DFT results

Ba3 La4 O9 (R32)
functional: r2SCAN
lowest q = 0 optical phonon frequency ν_opt (minus sign if imaginary): -31.56 cm⁻¹
average high-frequency dielectric constant: 3.971
isotropically averaged refractive index n(λ → ∞): 1.993
extraordinary minus ordinary refractive index: -0.014

H6 Lu1 Na1 Ru1 (F-43m)
functional: SevenNet-l3i5+D3(BJ) (machine-learned potential)
Hill shear modulus: 27.44 GPa
Young's modulus (Voigt–Reuss–Hill average): 74.25 GPa
elastic modulus C11: 122.8 GPa
elastic modulus C12: 64.81 GPa
elastic modulus C44: 26.45 GPa
Voigt-Reuss-Hill Poisson ratio ν_VRH: 0.353

As4 Ga6 P1 Sb1 (Pmm2)
functional: GFN1-xTB (tight binding)
lowest q = 0 optical phonon frequency ν_opt (minus sign if imaginary): 31.12 cm⁻¹

H4 Mg2 Pd1 (I4/mmm)
functional: r2SCAN
ΔH_f: -0.24 eV/atom

Au1 Ga3 Sc2 (P3m1)
functional: PET-OMat-S (machine-learned potential)
lowest q = 0 optical phonon frequency ν_opt (minus sign if imaginary): 90.61 cm⁻¹

C1 Ir1 V2 (R3m), +1% uniaxial strain along [11-20]
functional: PBEsol
density of states within about 0.2 eV of the Fermi energy: 0.586 states/eV per atom
⟨v_F⟩: 3.054 10⁵ m/s
energy relative to the unstrained structure: 1.489 meV atom⁻¹
uniaxial stress (tension positive): 4.054 GPa

aluminium niobate (P2/c), +1% biaxial strain in the (100) plane
functional: LDA
energy relative to the unstrained structure: 1.219 meV atom⁻¹
average in-plane stress (σ_xx + σ_yy)/2 (tensile > 0): 2.329 GPa

ordered ZnS0.25Se0.75 (I-42m), -1% uniaxial strain along [001]
functional: r2SCAN
a: 5.617 Å
unit-cell edge length c: 11.07 Å
volumetric mass density: 5.042 g/cm^3
mean nearest-neighbour distance: 2.384 Å
d_min(Se–first shell): 2.443 Å
maximum distance from Se to its first-shell neighbors: 2.455 Å